Simulation summary

Crystal & Symmetry & Case & Theory & Remark & Result & experiment \\
\hline
ZrTi$_{3}$C$_{2}$As$_{2}$ & P3m1 & on the lattice of Ti3TaC2As2 & GGA-PBEsol & - & resistivity from phonons at 300 K (in the basal plane) 39.95 μΩ cm; resistivity from phonons at 300 K (along c) 27.32 μΩ cm; electron-phonon coupling constant λ 0.562; electrons' mean free path at 300 K 3.982 nm & - \\
Nb2Mo3N5 & P-6m2 & on the lattice of W2Mo3N5 & r²SCAN & - & resistivity from phonons at 300 K (in the basal plane) 57.90 μΩ cm; resistivity from phonons at 300 K (along c) 106.3 μΩ cm; electron-phonon coupling constant λ 1.377; electrons' mean free path at 300 K 2.221 nm & - \\
BaYAu2 & P4/mmm & - & r²SCAN & - & resistivity from phonons at 300 K (in the basal plane) 31.01 μΩ cm; resistivity from phonons at 300 K (along c) 31.24 μΩ cm; electron-phonon coupling constant λ 0.525; electrons' mean free path at 300 K 4.539 nm & - \\
PtLaBN & P4/nmm & - & r²SCAN & doubtful & resistivity from phonons at 300 K (in the basal plane) 34.47 μΩ cm; electron-phonon coupling constant λ 0.685; electrons' mean free path at 300 K 5.224 nm & - \\
Pd2Si & P-62m & - & GGA-PBEsol & - & resistivity from phonons at 300 K (in the basal plane) 22.82 μΩ cm; resistivity from phonons at 300 K (along c) 16.34 μΩ cm; electron-phonon coupling constant λ 0.308; electrons' mean free path at 300 K 9.986 nm & resistivity = 18.91 μΩ cm (single crystal, in the basal plane, 293 K), resistivity = 13.7 μΩ cm (Fe2P type, single crystal, along c, 298 K) \\
Ta2W3CN4 & P3m1 & - & r²SCAN & - & resistivity from phonons at 300 K (in the basal plane) 48.11 μΩ cm; resistivity from phonons at 300 K (along c) 89.25 μΩ cm; electron-phonon coupling constant λ 1.020; electrons' mean free path at 300 K 3.137 nm & - \\
InAuPtCa & R3m & on the lattice of SrPtAuIn & GGA-PBEsol & - & resistivity from phonons at 300 K (in the basal plane) 18.11 μΩ cm; resistivity from phonons at 300 K (along c) 79.45 μΩ cm; electron-phonon coupling constant λ 0.759; electrons' mean free path at 300 K 5.202 nm & - \\
Mg$_{2}$AgCa$_{3}$ & P4/mmm & on the lattice of Ca3AgIn2 & r²SCAN & - & resistivity from phonons at 300 K (in the basal plane) 10.74 μΩ cm; resistivity from phonons at 300 K (along c) 12.51 μΩ cm; electron-phonon coupling constant λ 0.281; electrons' mean free path at 300 K 10.97 nm & - \\
AlMoNbW & P4mm & on the lattice of TiNbMoAl & r²SCAN & doubtful & resistivity from phonons at 300 K (in the basal plane) 88.67 μΩ cm; resistivity from phonons at 300 K (along c) 108.7 μΩ cm; electron-phonon coupling constant λ 1.240; electrons' mean free path at 300 K 1.408 nm & - \\
Cd$_{2}$SrBa$_{2}$ & P$\bar{3}$m1 & on the lattice of Ba2SrIn2 & r²SCAN & - & resistivity from phonons at 300 K (in the basal plane) 119.7 μΩ cm; resistivity from phonons at 300 K (along c) 67.17 μΩ cm; electron-phonon coupling constant λ 0.611; electrons' mean free path at 300 K 3.093 nm & - \\
HfTa5N6 & P-6m2 & - & r²SCAN & - & resistivity from phonons at 300 K (in the basal plane) 27.91 μΩ cm; resistivity from phonons at 300 K (along c) 130.9 μΩ cm; electron-phonon coupling constant λ 0.215; electrons' mean free path at 300 K 13.94 nm & - \\
Cu$_{2}$LaMgGe$_{2}$ & P$\bar{3}$m1 & - & r²SCAN & - & resistivity from phonons at 300 K (in the basal plane) 22.87 μΩ cm; resistivity from phonons at 300 K (along c) 22.63 μΩ cm; electron-phonon coupling constant λ 0.360; electrons' mean free path at 300 K 8.002 nm & - \\
AlNbZrC & P6$_{3}$mc & - & r²SCAN & - & resistivity from phonons at 300 K (in the basal plane) 20.87 μΩ cm; resistivity from phonons at 300 K (along c) 24.00 μΩ cm; electron-phonon coupling constant λ 0.273; electrons' mean free path at 300 K 9.856 nm & - \\
RuCoNiAl3 & P4mm & +1% biaxial strain in the (001) plane & GGA-PBEsol & - & resistivity from phonons at 300 K (in the basal plane) 9.712 μΩ cm; resistivity from phonons at 300 K (along c) 11.16 μΩ cm; electron-phonon coupling constant λ 0.144; electrons' mean free path at 300 K 20.39 nm & - \\
Zn$_{3}$Au & P6$_{3}$/mmc & - & GGA-PBEsol & - & resistivity from phonons at 300 K (in the basal plane) 5.988 μΩ cm; resistivity from phonons at 300 K (along c) 5.797 μΩ cm; electron-phonon coupling constant λ 0.355; electrons' mean free path at 300 K 16.12 nm & - \\
Y$_{2}$NO & R$\bar{3}$m & on the lattice of Sc2NO & GGA-PBEsol & - & resistivity from phonons at 300 K (in the basal plane) 6.146 μΩ cm; resistivity from phonons at 300 K (along c) 5.918 μΩ cm; electron-phonon coupling constant λ 0.306; electrons' mean free path at 300 K 18.12 nm & - \\
TiCoSi & P-62m & - & r²SCAN & doubtful & resistivity from phonons at 300 K (in the basal plane) 162.2 μΩ cm; resistivity from phonons at 300 K (along c) 52.42 μΩ cm; electron-phonon coupling constant λ 0.394; electrons' mean free path at 300 K 2.195 nm & - \\
Al$_{3}$Ru$_{2}$Ti & P4/mmm & on the lattice of TiCo2Al3 & GGA-PBEsol & - & resistivity from phonons at 300 K (in the basal plane) 12.77 μΩ cm; resistivity from phonons at 300 K (along c) 24.19 μΩ cm; electron-phonon coupling constant λ 0.434; electrons' mean free path at 300 K 5.743 nm & - \\
CuScMg & P$\bar{6}$2m & on the lattice of MgScRh & r²SCAN & - & resistivity from phonons at 300 K (in the basal plane) 47.16 μΩ cm; resistivity from phonons at 300 K (along c) 24.51 μΩ cm; electron-phonon coupling constant λ 0.484; electrons' mean free path at 300 K 3.677 nm & - \\
AlPt$_{3}$ & P$\bar{6}$m2 & on the lattice of Au3Al & GGA-PBEsol & - & resistivity from phonons at 300 K (in the basal plane) 16.53 μΩ cm; resistivity from phonons at 300 K (along c) 31.67 μΩ cm; electron-phonon coupling constant λ 0.540; electrons' mean free path at 300 K 5.361 nm & - \\
InY$_{2}$N & P6$_{3}$/mmc & - & r²SCAN & - & resistivity from phonons at 300 K (in the basal plane) 37.19 μΩ cm; resistivity from phonons at 300 K (along c) 188.0 μΩ cm; electron-phonon coupling constant λ 0.758; electrons' mean free path at 300 K 3.496 nm & - \\
GaMoZrHf & P4mm & - & r²SCAN & - & resistivity from phonons at 300 K (in the basal plane) 21.99 μΩ cm; resistivity from phonons at 300 K (along c) 44.44 μΩ cm; electron-phonon coupling constant λ 0.430; electrons' mean free path at 300 K 5.833 nm & - \\
Ba & Im-3m & -1.5% biaxial strain in the (001) plane & r²SCAN & - & resistivity from phonons at 300 K (in the basal plane) 25.31 μΩ cm; resistivity from phonons at 300 K (along c) 24.41 μΩ cm; electron-phonon coupling constant λ 0.224; electrons' mean free path at 300 K 13.40 nm & unstrained Ba (Im-3m): resistivity = 36 μΩ cm (293 K, electrical conductivity); unstrained Ba (bcc, Im-3m): resistivity = 36 μΩ cm (273 K) \\
AlPt$_{2}$Sc & P6$_{3}$/mmc & on the lattice of ScPt2Sn & r²SCAN & - & resistivity from phonons at 300 K (in the basal plane) 26.06 μΩ cm; resistivity from phonons at 300 K (along c) 35.19 μΩ cm; electron-phonon coupling constant λ 0.540; electrons' mean free path at 300 K 4.935 nm & - \\
Al$_{3}$Cu$_{2}$NiY$_{3}$ & P$\bar{6}$2m & - & r²SCAN & - & resistivity from phonons at 300 K (in the basal plane) 40.45 μΩ cm; resistivity from phonons at 300 K (along c) 27.75 μΩ cm; electron-phonon coupling constant λ 0.441; electrons' mean free path at 300 K 4.285 nm & - \\
PdRu & P$\bar{3}$m1 & - & r²SCAN & - & resistivity from phonons at 300 K (in the basal plane) 10.34 μΩ cm; resistivity from phonons at 300 K (along c) 15.99 μΩ cm; electron-phonon coupling constant λ 0.468; electrons' mean free path at 300 K 6.941 nm & - \\
CuPtBa & P$\bar{6}$m2 & - & GGA-PBEsol & - & resistivity from phonons at 300 K (in the basal plane) 9.542 μΩ cm; resistivity from phonons at 300 K (along c) 31.38 μΩ cm; electron-phonon coupling constant λ 0.163; electrons' mean free path at 300 K 15.59 nm & - \\
ZnAgBa$_{4}$ & P4/mmm & - & r²SCAN & - & resistivity from phonons at 300 K (in the basal plane) 72.21 μΩ cm; resistivity from phonons at 300 K (along c) 78.88 μΩ cm; electron-phonon coupling constant λ 0.617; electrons' mean free path at 300 K 3.624 nm & - \\
Co$_{2}$Ge$_{2}$Si & P$\bar{3}$m1 & - & r²SCAN & - & resistivity from phonons at 300 K (in the basal plane) 45.78 μΩ cm; resistivity from phonons at 300 K (along c) 46.64 μΩ cm; electron-phonon coupling constant λ 0.339; electrons' mean free path at 300 K 5.557 nm & - \\
Sc$_{3}$S$_{2}$ & R$\bar{3}$m & +2.4% uniaxial strain along [0001], other dimensions held & r²SCAN & - & resistivity from phonons at 300 K (in the basal plane) 108.8 μΩ cm; resistivity from phonons at 300 K (along c) 71.19 μΩ cm; electron-phonon coupling constant λ 0.437; electrons' mean free path at 300 K 2.749 nm & - \\
La$_{2}$TeS & P6$_{3}$/mmc & - & r²SCAN & doubtful & resistivity from phonons at 300 K (in the basal plane) 34.94 μΩ cm; resistivity from phonons at 300 K (along c) 161.6 μΩ cm; electron-phonon coupling constant λ 0.133; electrons' mean free path at 300 K 13.63 nm & - \\
MgCu & P4/mmm & - & GGA-PBEsol & - & resistivity from phonons at 300 K (in the basal plane) 4.135 μΩ cm; resistivity from phonons at 300 K (along c) 4.104 μΩ cm; electron-phonon coupling constant λ 0.263; electrons' mean free path at 300 K 21.32 nm & - \\